First-principles data

According to SevenNet-0+D3(BJ) (machine-learned potential), MgZnAl4O8 in Amm2 has a transverse speed of sound in a polycrystal of 4.608 km/s and an elastic Debye temperature of 745.5 K.
According to MACE-MPA-0+D3(BJ) (machine-learned potential), Cs2Au4AsP in Amm2 has a transverse speed of sound in a polycrystal of 1.082 km/s and an elastic Debye temperature of 113.4 K.
According to LDA, CuI₂Cl in P2₁/m has a transverse speed of sound in a polycrystal of 1.454 km/s and an elastic Debye temperature of 162.6 K.
According to PET-OMAD-S (machine-learned potential), ZnCd₃SSe₂Te in Amm2 has a transverse speed of sound in a polycrystal of 1.748 km/s and an elastic Debye temperature of 194.7 K.
At the MACE-MPA-0 (machine-learned potential) level, MnCo₂Ni₂Pt₃ in Cm shows a transverse speed of sound in a polycrystal of 2.373 km/s and an elastic Debye temperature of 334.7 K.
At the PBEsol level, FrAgSnCl₅F in P1 shows a transverse speed of sound in a polycrystal of 1.041 km/s and an elastic Debye temperature of 110.7 K.
According to PBEsol, HgZnS₂ in Pmc2₁ has a transverse speed of sound in a polycrystal of 1.937 km/s and an elastic Debye temperature of 231.1 K.
According to PET-OMat-S (machine-learned potential), FeCo2B in Pna21 has a transverse speed of sound in a polycrystal of 3.366 km/s and an elastic Debye temperature of 529.1 K.
At the rigid-ion Morse (force field) level, Ba₄SrCaO₆ in C2/m shows a transverse speed of sound in a polycrystal of 2.458 km/s and an elastic Debye temperature of 306.2 K.
According to SevenNet-0 (machine-learned potential), Mg₄HgPbSe₄Te₂ in Cm has a transverse speed of sound in a polycrystal of 1.546 km/s and an elastic Debye temperature of 164.1 K.
According to PBEsol, Zr₄As₃N in Pm3̄m has a transverse speed of sound in a polycrystal of 3.212 km/s and an elastic Debye temperature of 407.0 K.
According to PET-OMat-S (machine-learned potential), Zr₃TaW₈ in P3m1 has a transverse speed of sound in a polycrystal of 2.249 km/s and an elastic Debye temperature of 284.7 K.
At the MACE-MPA-0 (machine-learned potential) level, AgCo₄MnTe₂Se₆ in R3m shows a transverse speed of sound in a polycrystal of 2.099 km/s and an elastic Debye temperature of 258.3 K.
At the r2SCAN level, ZrTiNbSb in I4/mmm shows a transverse speed of sound in a polycrystal of 2.924 km/s and an elastic Debye temperature of 359.6 K.
According to PET-OMat-S (machine-learned potential), Hf₃Co₂Cu₂Au in Ama2 has a transverse speed of sound in a polycrystal of 2.026 km/s and an elastic Debye temperature of 268.7 K.
At the PET-OMat-S+D3(BJ) (machine-learned potential) level, Mg₂PbSiP₄ in I4̄ shows a transverse speed of sound in a polycrystal of 2.773 km/s and an elastic Debye temperature of 324.0 K.
According to PBEsol, La₃Al₄ in Immm has a transverse speed of sound in a polycrystal of 1.772 km/s and an elastic Debye temperature of 198.5 K.
At the PBEsol level, CuAuAl₂Se₄ in I4̄ shows a transverse speed of sound in a polycrystal of 1.935 km/s and an elastic Debye temperature of 229.6 K.
According to Stillinger-Weber (force field), Cd6Te3S2Se in Cm has a transverse speed of sound in a polycrystal of 2.158 km/s and an elastic Debye temperature of 231.1 K.
At the MACE-MPA-0 (machine-learned potential) level, HfNi2Ru4Zn in Amm2 shows a transverse speed of sound in a polycrystal of 2.210 km/s and an elastic Debye temperature of 306.5 K.
At the SevenNet-l3i5 (machine-learned potential) level, NbMo₂Al₁₂ in Cm shows a transverse speed of sound in a polycrystal of 3.051 km/s and an elastic Debye temperature of 401.6 K.
At the PET-OMat-S (machine-learned potential) level, TaNb₂WMo₄ in P2/m shows a transverse speed of sound in a polycrystal of 2.594 km/s and an elastic Debye temperature of 339.8 K.
At the PBEsol level, GaAl₃As₂Sb₂ in Pm shows a transverse speed of sound in a polycrystal of 2.798 km/s and an elastic Debye temperature of 313.5 K.
According to PET-OMat-S (machine-learned potential), La₃Cu₄AlIn₃ in R3m has a transverse speed of sound in a polycrystal of 1.774 km/s and an elastic Debye temperature of 209.7 K.
According to PBEsol, ZrSnS₄ in P2₁ has a transverse speed of sound in a polycrystal of 2.568 km/s and an elastic Debye temperature of 308.8 K.
According to PBEsol, ZnAl₃ in C2/m has a transverse speed of sound in a polycrystal of 2.850 km/s and an elastic Debye temperature of 379.9 K.
At the PET-OMat-S (machine-learned potential) level, Ca₈CuNi₃ in Pm shows a transverse speed of sound in a polycrystal of 2.253 km/s and an elastic Debye temperature of 243.3 K.
According to MACE-MPA-0 (machine-learned potential), Cu9Co2Sb in P-3m1 (remark: not the ground state) has a transverse speed of sound in a polycrystal of 2.191 km/s and an elastic Debye temperature of 313.5 K.
According to PBEsol, WO₃ in P4/nmm has a transverse speed of sound in a polycrystal of 3.806 km/s and an elastic Debye temperature of 524.2 K. When WO3 (phase not stated) is measured, the Debye temperature is 380 K (1 to 55 K, calorimetric, heat capacity).
According to MACE-MPA-0 (machine-learned potential), Mg₂Hg₆SeSTe₆ in Pm has a transverse speed of sound in a polycrystal of 1.484 km/s and an elastic Debye temperature of 152.6 K.
According to AM05, AgAu3Sn4Sb4 in P-43m has a transverse speed of sound in a polycrystal of 0.890 km/s and an elastic Debye temperature of 102.7 K.
At the BEEF-vdW level, Sb2TeSe2 in C2/m shows a transverse speed of sound in a polycrystal of 1.463 km/s and an elastic Debye temperature of 152.1 K.